Simulation summary

compound	case	method	remark	segregation energy from the same sort of site in bulk TiSi2 (negative if bound) at the most stable site [eV]
interstitial B at the (011) twin boundary in C54 TiSi2	0.88 solute atoms per nm², with a the shortest axis and c the longest	DFT (PBEsol)	not checked against measurements	-0.11